r²SCAN run on N occupying the oxygen site in amorphous 1:4:1 In-Ga-Zn oxide, charge 0, with N bonded to Ga at 1.88 Å, Ga at 1.94 Å, In at 2.15 Å (remark: a learned potential made the glass) finished: atoms-in-molecules (AIM) charge on that nitrogen atom = -1.14 e
r²SCAN run on nitrogen substituting for oxygen in amorphous indium gallium oxide with In:Ga = 3:1, charge 0, with N bonded to Ga at 1.90 Å, Ga at 1.98 Å, In at 2.15 Å (remark: a learned potential made the glass) finished: atoms-in-molecules (AIM) charge on that nitrogen atom = -1.20 e